{"formula": "Pt3Cd", "sg": "Pm-3m", "case": "+0.8% biaxial strain in the (001) plane", "xc": "DFT (LDA)", "density of states within about 0.2 eV of the Fermi level [states/eV per atom]": 0.877, "mean Fermi velocity [10⁵ m/s]": 4.483, "energy relative to the unstrained cell [meV/atom]": 1.195, "mean in-plane stress, positive in tension [GPa]": 1.363}
{"formula": "InB4N3As2", "sg": "R3m, rhombohedral", "xc": "vdW-DF2", "density of states within about 0.2 eV of the Fermi level [states/eV per atom]": 0.071}